{"compound": "TiZr2Se3Te3", "space_group": "P3m1, no. 156", "system": "substitutional As impurity at the Se site (As(Se)) (site 3 of 3), 1 out of 12", "method": "rVV10", "substitution energy [eV]": 1.59}